- Ag2HgSiS2Te2 (No. 5): PET-MAD-S 1.6 (machine-learned potential) volume per atom 26 Å3/atom
- UPtP2 (No. 129): PBEsol volume per atom 16 Å3/atom
- BaAu2Pb2 (P21/m): r²SCAN+rVV10 electronic density of states near the Fermi level (within about 0.2 eV) 0.445 states/eV per atom
- Cs2CrClBr5 (I4mm), +2.4% biaxial strain in the (001) plane: AM05 total magnetic moment per atom 0.2 μB/atom